Computed values

Crystal  Space group  System  Functional  Remark  Result
V4SiSe8  F-43m, no. 216  -  PBEsol  -  magnetic moment 0.31 μB/atom
Sn2Ni2CuAg3  Amm2, no. 38  -  LAK  -  density of states within about 0.2 eV of the Fermi level 0.434 states/eV per atom
SiSn  P3m1, no. 156  -  GFN1-xTB (tight binding)  -  volume 27.0 Å³/atom
GaNbO4  P2/c  -  HISS+SOC  -  calculated band gap 5.49 eV
SnBa2O4  Pbam, no. 55  -  PBEsol  -  static dielectric constant 15.8
BiSb3S4TeSe  Cm, no. 8  -  rVV10  -  hole mass (harmonic mean over directions) 0.622 m_e; shear modulus (Hill average) 19.74 GPa; Young's modulus (Hill average) 49.24 GPa; highest zone-centre vibration of the computed cell 241.8 cm⁻¹; energy of mixing from BiSb3S4Te2 and BiSb3S4Se2 in the Cm structure 2.611 meV/atom; Poisson's ratio (Hill average) 0.247
ScSr2O3Cl  P4/nmm, no. 129  -1.5% uniaxial strain along [110]  SevenNet-l3i5+D3(BJ) (machine-learned potential)  -  energy relative to the unstrained cell 1.797 meV/atom; uniaxial stress, positive in tension -2.303 GPa
MgCa7SeSTe6  Pm, no. 6  -  PBEsol  doubtful: the cell and its end members may not have kept one structure  energy of mixing from Mg8SeSTe6 and Ca8SeSTe6 in the Pm structure -1.773 meV/atom